Calculated properties

tetragonal GeSi2P4 (space group I-42m) was studied in r2SCAN, where its density equals 3.07 g/cm³, its energy above competing phases equals 50 meV/atom and its cohesive energy equals 3.91 eV/atom.
cubic CaLaCo2H6(221) surface (space group Fm-3m) was studied in r2SCAN, where its work function equals 2.43 eV.